Computed values

* Ba2Cl6Zn in Fm-3m: HSE computed smallest direct band-gap energy E_g,dir 5.13 eV
* Li4BaBi2Te in P4/mmm: HSE computed smallest direct band-gap energy E_g,dir 0.87 eV